Simulation summary

At the MS1 level, Ta substituting for Nb in Sr2AlNbO6 (Fm-3m) (1 in 4) (remark: doubtful: it includes the strain energy of another functional's geometry) shows a ΔE<sub>sub</sub> of -0.42 eV.
According to PET-OMat-S (machine-learned potential), substitutional tin on the iron site (Sn<sub>Fe</sub>) in FeCu<sub>4</sub>S<sub>4</sub> (No. 121) (site fraction 1/4) has a ΔE<sub>sub</sub> of 1.61 eV.
At the HSE level, a neutral boron monovacancy (V<sub>B</sub>) (site 2 of 3) in Ta<sub>3</sub>W<sub>3</sub>B<sub>4</sub> (No. 5) (pure-element reservoirs, 30-atom supercell) (remark: doubtful: it includes the strain energy of another functional's geometry) shows a defect formation enthalpy ΔH<sub>f</sub> of 2.31 eV.
In the lab, bulk Au3Cu (ordered L1_2, Pm-3m) shows a band gap of 0 eV (metallic, no gap). According to WC, a (10-10)-oriented Au<sub>3</sub>Cu surface (No. 166) (slab thickness = 8.2 Å) has a calculated band-gap energy of 0.00 eV.